r²SCAN+rVV10 and r²SCAN run on Mg3CdTe4 (P-43m) finished: average LO phonon energy = 29 meV
r²SCAN+rVV10 and r²SCAN run on AlTe (P6_3/mmc) finished: average LO phonon energy = 36 meV
r²SCAN+rVV10 and r²SCAN run on In2SiTe (I-42d) finished: average LO phonon energy = 20 meV
r2SCAN run on α-Mg2SiO4 finished: average LO phonon energy = 85 meV